Calculated properties

formula & symmetry & system & experiment & method & remark & conduction-band effective mass [m₀] \\
\hline
ScGe2SbTe5 & P3m1, #156 & -1.6% biaxial strain parallel to (0001) & - & rVV10 & doubtful & 1.02 \\
TaVO5 & Pm & - & - & PBEsol & doubtful & 1.06 \\
elpasolite dipotassium sodium hexafluoroaluminate & - & +2% (111) biaxial strain, out-of-plane dimension fixed & - & PBE+D3(BJ) & - & 0.54 \\
Ge3HfO8 & Immm, #71 & - & - & GLLB-SC & - & 0.32 \\
wurtzite cadmium telluride & P63mc, #186 & - & CdTe (F-43m): electron mass 0.11 m_e (298 K) & r2SCAN & - & 0.09 \\
AlGa5N6 & Cm, #8 & - & - & r2SCAN & - & 0.20 \\
Al2BiScO6 & R3, #146 & [0001] axis strained uniaxially by +1.6% & - & PBE & - & 0.68 \\
barium indium tantalate (Ba2InTaO6) & P4/mmm, #123 & - & - & WC & - & 0.45 \\
SnHfSi2O8 & P2, #3 & - & - & PBEsol & - & 0.47 \\
WCu2S2Se2 & - & ultrathin sheet, biaxially strained in plane by +0.8% & - & LDA & - & 1.08 \\
SnZnS2 & - & sheet, on the lattice of SnZnSe2 & - & GLLB-SC & - & 0.19 \\
CdZn2S2Se & Imm2 & - & - & PBEsol & - & 0.12 \\